DD-r2SCAN predicts that a Cr atom occupying a Zr lattice site in monoclinic ZrO₂ [P2₁/c] (in its lowest form at each charge) (remark: the supercell may bias an open shell's anisotropy; not checked against measurements) has a change in formation energy per unit tensile biaxial strain in the (001) plane for charge state -2 with the Fermi level at the valence band maximum of -148 meV/% and a strain derivative of the defect formation energy under uniaxial tension along [100], charge state -2, Fermi level at the VBM of -79 meV/%.
DD-r2SCAN gives a Hf atom occupying an Al lattice site in α-Al₂O₃ [R3̄c] (in its lowest form at each charge) (remark: the supercell may bias an open shell's anisotropy; not checked against measurements) a rate of change of formation energy with (001) in-plane biaxial tensile strain at charge 0 of -399 meV/% and a dE_f/dε (uniaxial stress ∥ [100], tensile ε > 0, q = 0) of -141 meV/%.
DFT (r2SCAN) predicts that a Tc atom occupying a Ga lattice site in β-Ga₂O₃ (in its lowest form at each charge) (remark: the supercell may bias an open shell's anisotropy; not checked against measurements) has a rate of change of formation energy with (001) in-plane biaxial tensile strain at charge 0 of -100 meV/% and a dE_f/dε (uniaxial stress ∥ [100], tensile ε > 0, q = 0) of -8 meV/%.
DFT (r2SCAN) gives an Ag atom occupying a Si lattice site in beta-Si₃N₄ (in its lowest form at each charge) (remark: the supercell may bias an open shell's anisotropy; not checked against measurements) a change in formation energy per unit tensile biaxial strain in the (001) plane for charge state -2 with the Fermi level at the valence band maximum of -330 meV/%, a lowest slope of formation energy vs. tensile strain among defect orientations, uniaxial stress along [100], charge -2, Fermi level at the valence band maximum of -156 meV/% and a maximum strain derivative of the defect formation energy over orientations, uniaxial tension along [100], charge state -2, Fermi level at the VBM of -15 meV/%.
HSEsol predicts that a Be atom occupying a Si lattice site in low quartz (SiO₂) (in its lowest form at each charge) (remark: the supercell may bias an open shell's anisotropy; not checked against measurements) has a change in formation energy per unit tensile biaxial strain in the (001) plane for charge state -1 with the Fermi level at the valence band maximum of -43 meV/%, a lowest slope of formation energy vs. tensile strain among defect orientations, uniaxial stress along [100], charge -1, Fermi level at the valence band maximum of -33 meV/% and a maximum strain derivative of the defect formation energy over orientations, uniaxial tension along [100], charge state -1, Fermi level at the VBM of 1 meV/%.
hybrid DFT (HSE06) predicts that an O interstitial in InGaZnO₄ [P2/m] (with its cations ordered, in its lowest form at each charge) (remark: the supercell may bias an open shell's anisotropy; not checked against measurements) has a change in formation energy per unit tensile biaxial strain in the (001) plane for charge state +1 with the Fermi level at the valence band maximum of 89 meV/% and a strain derivative of the defect formation energy under uniaxial tension along [100], charge state +1, Fermi level at the VBM of 4 meV/%.
hybrid DFT (HSE06) gives a Hg atom occupying an In lattice site in bixbyite In₂O₃ (in its lowest form at each charge) (remark: the supercell may bias an open shell's anisotropy; not checked against measurements) a minimum dE_f/dε over defect orientations for biaxial tensile strain in the (001) plane, charge state 0 of -63 meV/%, a largest (most positive or least negative) strain derivative of the formation energy among defect orientations, (001) biaxial tension, q = 0 of -38 meV/%, a rate of change of the formation energy with uniaxial-stress tensile strain along [110], q = 0, lowest value over orientations of -40 meV/% and a highest slope of formation energy vs. tensile strain among defect orientations, uniaxial stress along [110], charge 0 of 14 meV/%.
hybrid DFT (HSE06) predicts that a vacancy on the Ca sublattice in CaF₂ [Fm3̄m] (in its lowest form at each charge) (remark: the supercell may bias an open shell's anisotropy; not checked against measurements) has a biaxial strain coefficient of the defect formation energy ((001) plane, tensile positive), lowest value over all orientations, charge state -1, Fermi energy at the valence-band edge of -134 meV/%, an upper bound over defect orientations of the formation energy change per unit tensile biaxial strain in the (001) plane, charge -1, Fermi level at VBM of -67 meV/%, a lowest slope of formation energy vs. tensile strain among defect orientations, uniaxial stress along [110], charge -1, Fermi level at the valence band maximum of -38 meV/% and a maximum strain derivative of the defect formation energy over orientations, uniaxial tension along [110], charge state -1, Fermi level at the VBM of -15 meV/%.
DD-r2SCAN gives a Ru atom occupying a Sn lattice site in rutile SnO₂ [P4₂/mnm] (in its lowest form at each charge) (remark: the supercell may bias an open shell's anisotropy; not checked against measurements) a change in formation energy per unit tensile biaxial strain in the (001) plane for charge state +1 with the Fermi level at the valence band maximum of 84 meV/% and a strain derivative of the defect formation energy under uniaxial tension along [100], charge state +1, Fermi level at the VBM of 17 meV/%.
DFT (r2SCAN) predicts that an oxygen divacancy in monoclinic HfO₂ (in its lowest form at each charge) (remark: the supercell may bias an open shell's anisotropy; not checked against measurements) has a change in formation energy per unit tensile biaxial strain in the (001) plane for charge state +1 with the Fermi level at the valence band maximum of 36 meV/% and a strain derivative of the defect formation energy under uniaxial tension along [100], charge state +1, Fermi level at the VBM of 33 meV/%.
DFT (r2SCAN) predicts that an interstitial H atom next to a N atom occupying an O lattice site in bixbyite Y₂O₃ (in its lowest form at each charge) (remark: the pair may not be bound; the supercell may bias an open shell's anisotropy; not checked against measurements) has a biaxial strain coefficient of the defect formation energy ((001) plane, tensile positive), lowest value over all orientations, charge state +3, Fermi energy at the valence-band edge of -177 meV/%, an upper bound over defect orientations of the formation energy change per unit tensile biaxial strain in the (001) plane, charge +3, Fermi level at VBM of -1 meV/%, a lowest slope of formation energy vs. tensile strain among defect orientations, uniaxial stress along [110], charge +3, Fermi level at the valence band maximum of -83 meV/% and a maximum strain derivative of the defect formation energy over orientations, uniaxial tension along [110], charge state +3, Fermi level at the VBM of 23 meV/%.
DFT (r2SCAN) gives an Os atom occupying a Mg lattice site in MgO [Fm3̄m] (in its lowest form at each charge) (remark: the supercell may bias an open shell's anisotropy; not checked against measurements) a biaxial strain coefficient of the defect formation energy ((001) plane, tensile positive), lowest value over all orientations, charge state +1, Fermi energy at the valence-band edge of -48 meV/%, an upper bound over defect orientations of the formation energy change per unit tensile biaxial strain in the (001) plane, charge +1, Fermi level at VBM of -23 meV/%, a lowest slope of formation energy vs. tensile strain among defect orientations, uniaxial stress along [110], charge +1, Fermi level at the valence band maximum of -23 meV/% and a maximum strain derivative of the defect formation energy over orientations, uniaxial tension along [110], charge state +1, Fermi level at the VBM of -11 meV/%.